First-principles data

crystal & space group & system & functional & result \\
\hline
In5CaO8 & #216 & - & r2SCAN & average DOS within approximately ±0.4 eV of the Fermi level 0.087 states/eV per atom \\
CoNi4Si10 & C2/m & -1% uniaxial strain along [001] & PBEsol & average DOS within approximately ±0.4 eV of the Fermi level 0.232 states/eV per atom; E_strained − E_unstrained 1.107 meV atom⁻¹; σ_uniaxial (tensile > 0) -2.707 GPa \\
Ga6Co6Mn & #71 & - & PBEsol & average DOS within approximately ±0.4 eV of the Fermi level 1.050 states/eV per atom; DOS spin polarization near EF -57.98 %; max. atomic spin moment ms 3.428 μ_B \\
Zn3Ni6V2Ta & #65 & - & HISS+SOC & average DOS within approximately ±0.4 eV of the Fermi level 0.351 states/eV per atom \\